First-principles data

Rh6Si4Y [P-6m2] by OFR2 → DOS near EF (about ±0.4 eV) 0.375 states/eV per atom
Ir5Ru4V4 [I4/m] by rev-vdW-DF2 → DOS near EF (about ±0.4 eV) 0.933 states/eV per atom